First-principles data

With PBEsol (partly with r2SCAN force constants) + T-matrix and Boltzmann transport, we obtain for Ga on Si's site in 4H-SiC (P63mc) (4H polytype, hexagonal (h) Si site, charge -1, no free-carrier scattering, 1e20 defects/cm³, 300 K, relaxation-time approximation) (remark: the same calculation in r2SCAN missed its lab check on dopants that give free carriers; the defect's scattering is probably a little low; from a small supercell, whose images affect the defect strongly) a phonon frequency at 50% thermal conductivity accumulation of 2.9 THz and a Λph at 50% cumulative κph of 1000 nm.